Simulation summary

Compound	Symmetry	Method	net spin moment [Bohr magnetons per atom]
hafnium chromium nitride (HfCrN)	No. 65	PBE	0.2